Compound & Space group & Case & Theory & Remark & Net spin on all the Ga atoms [electrons] & Net spin on all the N atoms [electrons] & Net spin on all the Pt atoms [electrons] \\
\hline
wurtzite GaN & P63mc & Pt on Ga's site, charge +1, spin 1, about Cs symmetry & r2SCAN on HSE06 geometries & the ground state is unsure & 0.07 & 1.04 & 0.89 \\